Simulation summary

Within PBEsol, on the structure from HSE06, of the electrons alone, at long wavelengths, 2H-YCuO2 (P63/mmc) is found to have a refractive index calculated with the PBEsol functional of 2.242 and a Δn (PBEsol) of 0.124.
La2Th (R-3m) was studied in r²SCAN, where its mass density equals 7.94 g/cm^3, its atomisation energy per atom equals 4.59 eV atom⁻¹ and its D(E$_{F}$) equals 1.14 per eV per atom.